r2SCAN predicts that the lanthanum copper germanide La3CuGe2 (Pnma, orthorhombic) has an rms Fermi velocity of 2.26 10⁵ m/s.
r2SCAN gives intermetallic Y5RuGa (P-1, triclinic) an rms Fermi velocity of 1.73 10⁵ m/s.
r2SCAN predicts that the terbium chromium carbide TbCrC2 (Pnma, orthorhombic) has an rms Fermi velocity of 2.98 10⁵ m/s.
r2SCAN predicts that the manganese copper phosphide MnCu2P2 (P-4m2, tetragonal) has an rms Fermi velocity of 5.37 10⁵ m/s and a difference in squared plasma frequency (majority spin minus minority spin) of 0.0 eV².
r2SCAN predicts that the barium tungsten phosphide BaW2P2 (Amm2, orthorhombic) has an rms Fermi velocity of 2.97 10⁵ m/s.
r2SCAN gives intermetallic ScBe12 (I4/mmm, tetragonal) an rms Fermi velocity of 6.85 10⁵ m/s and a plasma energy ratio max(ħω_p)/min(ħω_p) of 1.34.
r2SCAN predicts that the tin niobium selenide SnNb5Se8 (C2/m, monoclinic) has an rms Fermi velocity of 2.62 10⁵ m/s and a plasma frequency anisotropy ωp,mid/ωp,min of 1.7.
r2SCAN gives Y5Pt4 (Pnma) an rms Fermi velocity of 2.13 10⁵ m/s.